Computed values

## SiFN(CH3)2(a) → N(CH3)2(a) + SiF(a), CoSi(100), Co/Si termination
harmonic transition-state theory on r2SCAN+rVV10//rev-vdW-DF2 results
remark: the same calculation in rev-vdW-DF2 missed its lab check on barriers; the slab's lower magnetic state isn't used
log10 of the rate constant of the forward reaction in s⁻¹ at 200 °C: 1.7
log10 of the rate constant of the forward reaction in s⁻¹ at 300 °C: 3.8
log10 of the rate constant of the forward reaction in s⁻¹ at 400 °C: 5.2
log10 of the reverse rate constant in s⁻¹ at 300 °C, per site at unit coverages: 6.7

## CH2CH(O)CHCH* dissociation into CH2CHO* and C2H2* on Mo(110)
harmonic transition-state theory on rev-vdW-DF2 results
remark: this method missed its lab check on barriers; the barrier may be too low, as DFT didn't follow the whole path
log10 of the rate constant of the forward reaction in s⁻¹ at 200 °C: 9.7
log10 of the rate constant of the forward reaction in s⁻¹ at 300 °C: 10.3
log10 of the rate constant of the forward reaction in s⁻¹ at 400 °C: 10.7
log10 of the reverse rate constant in s⁻¹ at 300 °C, per site at unit coverages: 0.3

## reaction Al(CH3CH(CH2)CH3)3* + TiCpCl3* → Al(CH3CH(CH2)CH3)3Cl* + TiCpCl2* on Al-terminated γ-TiAl(110)
harmonic transition-state theory on RPBE//rev-vdW-DF2 results
remark: may include the slab's own magnetism; the program warned about an electronic state; a lower minimum lies just before the saddle; only an estimate, as no saddle converged
log10 of the forward rate constant in site⁻¹ s⁻¹ at 200 °C and unit coverages: -4.4
log10 of the forward rate constant in site⁻¹ s⁻¹ at 300 °C and unit coverages: -1.8
log10 of the forward rate constant in site⁻¹ s⁻¹ at 400 °C and unit coverages: 0.1

## reaction Mo((CH3)3CN)2(N(CH3)2)(NH3)* → Mo((CH3)3CN)2(N(CH3)2)* + NH3* on Mo/N-terminated β-Mo2N(001)
harmonic transition-state theory on r2SCAN+rVV10//rev-vdW-DF2 results
remark: the same calculation in rev-vdW-DF2 missed its lab check on barriers; the program warned about an electronic state; the barrier may be too low, as DFT didn't follow the whole path
log10 of the rate constant of the forward reaction in s⁻¹ at 200 °C: 11.5
log10 of the rate constant of the forward reaction in s⁻¹ at 300 °C: 11.7
log10 of the rate constant of the forward reaction in s⁻¹ at 400 °C: 11.8
log10 of the reverse rate constant in s⁻¹ at 300 °C, per site at unit coverages: 5.2

## CCHCH2CHCCH2CH2CHO + O → CCHCH2CCCH2CH2CHO + OH reaction with all species adsorbed on Ru(0001)
harmonic transition-state theory on optB88-vdW//rev-vdW-DF2 results
remark: the same calculation in rev-vdW-DF2 missed its lab check on barriers
log10 of the forward rate constant in site⁻¹ s⁻¹ at 200 °C and unit coverages: -0.7
log10 of the forward rate constant in site⁻¹ s⁻¹ at 300 °C and unit coverages: 1.8
log10 of the forward rate constant in site⁻¹ s⁻¹ at 400 °C and unit coverages: 3.5
log10 of the reverse rate constant in s⁻¹ at 300 °C, per site at unit coverages: 1.1

## C2H5* dissociation into CH3* and CH2* on Co(0001)
harmonic transition-state theory on rev-vdW-DF2 results
remark: this method missed its lab check on barriers
log10 of the rate constant of the forward reaction in s⁻¹ at 200 °C: 3.1
log10 of the rate constant of the forward reaction in s⁻¹ at 300 °C: 4.9
log10 of the rate constant of the forward reaction in s⁻¹ at 400 °C: 6.2
log10 of the reverse rate constant in s⁻¹ at 300 °C, per site at unit coverages: 4.1

## Co(CO)2(NO)(a) → Co(CO)(NO)(a) + CO(a), CoAl(110), Al/Co termination
harmonic transition-state theory on RPBE//rev-vdW-DF2 results
log10 of the rate constant of the forward reaction in s⁻¹ at 200 °C: 9.6
log10 of the rate constant of the forward reaction in s⁻¹ at 300 °C: 10.1
log10 of the rate constant of the forward reaction in s⁻¹ at 400 °C: 10.5
log10 of the reverse rate constant in s⁻¹ at 300 °C, per site at unit coverages: 8.4

## the reaction CH3C* + O* → CH2C* + OH* on Ir(211)
harmonic transition-state theory on RPBE//rev-vdW-DF2 results
log10 of the forward rate constant in site⁻¹ s⁻¹ at 200 °C and unit coverages: -3.8
log10 of the forward rate constant in site⁻¹ s⁻¹ at 300 °C and unit coverages: -1.0
log10 of the forward rate constant in site⁻¹ s⁻¹ at 400 °C and unit coverages: 1.0
log10 of the reverse rate constant in s⁻¹ at 300 °C, per site at unit coverages: 1.4